Simulation summary

Q: What does r2SCAN+rVV10 with HSE06 band edges give for the rhombohedral LaAlO3(10-14)/CdZnTe2(100) [zincblende (110)] heterojunction?
A: The valence band offset ΔE_v (positive if lower in the substrate) is -2.91 eV and the conduction band offset ΔE_c (positive if lower in the substrate) is 0.81 eV.

Task: estimate the r2SCAN+rVV10 result for Ag5SbS4(110) with a Bi2Te2Se(0001) overlayer.
Answer: ideal work of separation (W_sep) 0.26 J/m², shortest distance across the interface 2.96 Å and interfacial dipole shift -0.21 eV

Task: estimate the r²SCAN result for F as an interstitial at the interface of GaAs on Ge(001) (0.78×10¹⁴ per cm²).
Answer: ΔE_seg (bulk Ge → interface) -0.61 eV and E(solute at interface) − E(solute in bulk GaAs) -0.17 eV

Task: estimate the r2SCAN+rVV10 result for InGaAs2(100) [zincblende (110)] with a tetragonal BaTiO3(100) overlayer.
Answer: ideal work of separation (W_sep) 0.69 J/m², shortest distance across the interface 2.26 Å and interfacial dipole shift -0.08 eV

Q: What does r2SCAN+rVV10 give for Zn(0001) on Ti-ended CaTiO3(010) (orthorhombic perovskite structure) (remark: this method failed a lab check: a work of adhesion's change between two substrates)?
A: The separation work is 0.72 J/m² and the work of adhesion (capped at twice the metal surface energy) is 0.72 J/m².

Q: What does r2SCAN with HSE06 band edges give for a TiSi2 contact to Si(111), with interfacial Sb (remark: this method failed its lab check)?
A: The φ_Bn is 0.35 eV and the φ_Bp is 0.77 eV.

Task: estimate the r2SCAN+rVV10 result for single-layer WSSe (Se side down) on a VTe2 electrode.
Answer: unrelaxed W_sep 0.287 J/m², interface distance d 3.652 Å, work function Φ of the contact 4.829 eV and change in vacuum level upon adsorption of the 2D material 0.667 eV

Task: estimate the dielectric-dependent PBE0 result for an amorphous Dy0.7Hf0.3O1.65 gate dielectric on 4H-SiC (remark: a learned potential made the glass; 4f levels left out).
Answer: calculated band gap of the dielectric 5.870 eV